DFT results

crystal & system & method & remark & ¹⁷O QCC (C_Q) [MHz] \\
\hline
amorphous InGaZnO$_{4}$ quenched at 3 K/ps & O atom (bonded to 1 Ga and 2 Zn; to 1 In, 1 Ga and 2 Zn without the defect; 1.67 Å from the defect) at interstitial H (charge +1; as a hydroxyl; nearest metals Ga at 2.4 Å, In at 2.6 Å, Zn at 2.7 Å, Zn at 2.7 Å and Ga at 2.9 Å) & LAK on r2SCAN geometries & such values missed their lab check; a learned potential made the glass & 3.53 \\